Calculated properties

When interstitial Cu atom in the vicinity of the a-HfO₂/a-InGaZn₄O₇ interface (depth 1.7 Å in amorphous InGaZn₄O₇ measured from interface 2, bonds to 4 O in the +3 charge state and to 3 O and 2 Zn in the +1 state) is calculated with HISS (remark: one site in one model; includes a wider rearrangement of the stack; the defect moves or rebonds away from this site; its depth differs with its charge), the (+3/+2) charge transition level above the a-InGaZn₄O₇ VBM is 1.01 eV.

When N on O's site near the interface of amorphous Al2O3 on amorphous InGaZn4O7 (6.4 Å into the amorphous InGaZn4O7 from interface 1, at a site bonded to 1 Ga + 1 In + 2 Zn) is calculated with HSE06 (remark: one site in one model; the glass itself may hold the carrier; includes a wider rearrangement of the stack; this method missed its lab check), the (+2/+1) charge transition level above the a-InGaZn₄O₇ VBM is 1.48 eV, the conduction band minimum of amorphous InGaZn₄O₇ minus the (+2/+1) charge transition level is 1.00 eV, the (+2/+1) charge transition level above the a-Al₂O₃ VBM is 1.15 eV, the conduction band minimum of amorphous Al₂O₃ minus the (+2/+1) charge transition level is 4.29 eV, the (+1/-1) charge transition level above the a-InGaZn₄O₇ VBM is 1.49 eV and the conduction band minimum of amorphous InGaZn₄O₇ minus the (+1/-1) charge transition level is 0.99 eV.